Simulation summary

niobium trialuminide (NbAl3) (I4/mmm), D0₂₂ structure, compressive loading in the [001] direction, remaining stresses relaxed by r2SCAN meta-GGA -> transverse strain perpendicular to the loading direction and to [100] at 0.8% compressive strain 0.1 %, transverse strain perpendicular to the loading direction and to [100] at 2% compressive strain 0.3 %, transverse strain perpendicular to the loading direction and to [100] at 4% compressive strain 0.7 %, transverse strain perpendicular to the loading direction and to [100] at 6% compressive strain 1.1 %, transverse strain perpendicular to the loading direction and to [100] at 8% compressive strain 1.6 %, transverse strain perpendicular to the loading direction and to [100] at 10% compressive strain 2.3 %